Computed values

compound & system & functional & remark & result \\
\hline
gas-phase reaction ZnHMe → ZnH + Me & - & ωB97M-V//PBE0-D3(BJ) & this method missed its lab check & bond-breaking enthalpy at 298 K 311.9 kJ/mol; ΔG_r at 298 K and 1 bar 268 kJ/mol; ΔG_r at 500 K and 1 bar 239 kJ/mol; ΔG_r at 700 K and 1 bar 209 kJ/mol \\
gas-phase reaction TeH(NMe2) → TeH + NMe2 & - & r²SCAN-D4//PBE0-D3(BJ) & not checked against measurements; spin-orbit coupling is treated only roughly & bond-breaking enthalpy at 298 K 145.2 kJ/mol \\
gas-phase reaction ScCp2(SiMe3) → ScCp2 + SiMe3 & - & ωB97M-V//PBE0-D3(BJ) & not checked against measurements & bond-breaking enthalpy at 298 K 221.8 kJ/mol; ΔG_r at 298 K and 1 bar 165 kJ/mol; ΔG_r at 500 K and 1 bar 126 kJ/mol; ΔG_r at 700 K and 1 bar 87 kJ/mol \\
gas-phase reaction Pb(OEt)2 → Pb(OEt) + OEt & - & ωB97M-V//PBE0-D3(BJ) & not checked against measurements & bond-breaking enthalpy at 298 K 266.0 kJ/mol; ΔG_r at 298 K and 1 bar 210 kJ/mol; ΔG_r at 500 K and 1 bar 170 kJ/mol; ΔG_r at 700 K and 1 bar 130 kJ/mol \\
gas-phase reaction Nb(NtBu)(OEt)3 → Nb(NtBu)(OEt)2 + OEt & - & r²SCAN-D4//PBE0-D3(BJ) & not checked against measurements & bond-breaking enthalpy at 298 K 427.5 kJ/mol \\
gas-phase reaction LaCl2(OSiMe3) → LaCl2 + OSiMe3 & - & CCSD(T)//PBE0-D3(BJ) & not checked against measurements & bond-breaking enthalpy at 298 K 563.2 kJ/mol \\
gas-phase reaction Mo(CF3)Cl5 → MoCl5 + CF3 & - & ωB97M-V//PBE0-D3(BJ) & - & bond-breaking enthalpy at 298 K 26.6 kJ/mol; ΔG_r at 298 K and 1 bar -29 kJ/mol; ΔG_r at 500 K and 1 bar -66 kJ/mol; ΔG_r at 700 K and 1 bar -103 kJ/mol \\
the gas-phase reaction Ga(EtCp) → Ga + EtCp & - & CCSD(T)//PBE0-D3(BJ) & not checked against measurements & bond-breaking enthalpy at 298 K 347.6 kJ/mol \\
gas-phase reaction GeCl3(NEtMe) → GeCl3 + NEtMe & - & ωB97M(2)//PBE0-D3(BJ) & not checked against measurements & bond-breaking enthalpy at 298 K 312.9 kJ/mol \\
the gas-phase reaction IrCp(CO)(thf) → IrCp(thf) + CO & thf: tetrahydrofuran & ωB97M(2)//PBE0-D3(BJ) & not checked against measurements & bond-breaking enthalpy at 298 K 287.0 kJ/mol \\
gas-phase reaction BFCl2 → BFCl + Cl & - & ωB97M-V//PBE0-D3(BJ) & not checked against measurements & bond-breaking enthalpy at 298 K 511.9 kJ/mol; ΔG_r at 298 K and 1 bar 469 kJ/mol; ΔG_r at 500 K and 1 bar 441 kJ/mol; ΔG_r at 700 K and 1 bar 412 kJ/mol \\
gas-phase reaction Zn(acac)2(OH2) → Zn(acac)2 + H2O & acac: acetylacetonato & PBE0-D3(BJ) & not checked against measurements; a ligand is only loosely held & bond-breaking enthalpy at 298 K 22.9 kJ/mol; entropy of reaction at 298 K and 1 bar 121 J/(mol K) \\
gas-phase reaction SiH2(AsH3) → SiH2 + AsH3 & - & ωB97M-V//PBE0-D3(BJ) & not checked against measurements; a species has a lower, rearranged form & bond-breaking enthalpy at 298 K 74.3 kJ/mol; ΔG_r at 298 K and 1 bar 35 kJ/mol; ΔG_r at 500 K and 1 bar 8 kJ/mol; ΔG_r at 700 K and 1 bar -17 kJ/mol \\
gas-phase reaction InCl2(NMe2) → InCl(NMe2) + Cl & - & PBE0-D3(BJ) & not checked against measurements & bond-breaking enthalpy at 298 K 356.4 kJ/mol; entropy of reaction at 298 K and 1 bar 165 J/(mol K) \\
gas-phase reaction SnMe3(NHiPr) → SnMe3 + NHiPr & - & r²SCAN-D4//PBE0-D3(BJ) & not checked against measurements & bond-breaking enthalpy at 298 K 270.7 kJ/mol \\
gas-phase reaction Ge(OMe)2 → Ge(OMe) + OMe & - & ωB97M(2)//PBE0-D3(BJ) & not checked against measurements & bond-breaking enthalpy at 298 K 390.8 kJ/mol \\
gas-phase reaction SiCl2(NMe2)2 → SiCl(NMe2)2 + Cl & - & PBE0-D3(BJ) & - & bond-breaking enthalpy at 298 K 468.1 kJ/mol; entropy of reaction at 298 K and 1 bar 149 J/(mol K) \\
gas-phase reaction SiMe3(acac) → SiMe3 + acac & acac: acetylacetonato & r²SCAN-D4//PBE0-D3(BJ) & not checked against measurements & bond-breaking enthalpy at 298 K 383.2 kJ/mol \\
the gas-phase reaction NiMe2(cod) → NiMe2 + cod & cod: 1,5-cyclooctadiene & ωB97M(2)//PBE0-D3(BJ) & not checked against measurements; far from the other functionals; a ground state's spin is unsure & bond-breaking enthalpy at 298 K 308.5 kJ/mol \\
the gas-phase reaction Ge(nPr)Cl3 → GeCl3 + nPr & - & PBE0-D3(BJ) & - & bond-breaking enthalpy at 298 K 308.6 kJ/mol; entropy of reaction at 298 K and 1 bar 194 J/(mol K) \\